First-principles data

- Ag3 Cu1 F6 in P2_1/c, #14: r2SCAN+U d_NN(Cu–F) 1.88 Å, d_NN(Ag–F) 2.10 Å
- Co5 Fe6 Mn1 in Cmmm, #65: DFT-r2SCAN elastic stiffness constant C11 333 GPa, elastic stiffness constant C12 65.4 GPa, elastic stiffness constant C13 134 GPa, elastic stiffness constant C22 346 GPa, elastic stiffness constant C23 136 GPa, elastic stiffness constant C33 271 GPa
- RhGeS3 in P21/m: r2SCAN+rVV10 interband ε_2 at 3 eV 12, interband ε_2 at 5 eV 8.6
- Hf2 In1 Sb3 in P-4m2, #115: DFT-r2SCAN ρλ along the worst axis 62.1 ×10⁻¹⁶ Ω m²